beta-silver gallium oxide | r2SCAN with spin–orbit coupling (remark: The undoped crystal's own electrons and holes change the coefficient by 10 μV/K or more up to 10¹⁹ per cm³ at 600 K and up to 10²⁰ at 900 K, and the second set's often at heavier doping and lower temperature too. Those values, of which some even have their sign reversed, hang on the gap, and on giving electrons and holes the same relaxation time. r2SCAN usually makes a gap too narrow. HSE06 gives these bands a gap of 1.78 eV; The holes are so heavy that they may hop rather than move in bands, which the calculation assumes) | thermopower of the undoped material at 600 K assuming DOS-proportional scattering: -439 μV K⁻¹ | thermopower of the undoped material at 900 K assuming DOS-proportional scattering: -269 μV K⁻¹
strontium disulfide [I4/mcm], 300 K | r2SCAN | phononic part of the thermal conductivity: 4.7 W/mK | isotope-pure lattice thermal conductivity (LTC): 4.7 W/mK | lattice thermal conductivity at a grain size of 100 nm: 3.3 W/mK | thermal diffusivity of the lattice: 2.9 mm²/s | C_V/V: 1.59 MJ/(m³ K) | heat-capacity-weighted anharmonic phonon linewidth as a percentage of frequency: 1.9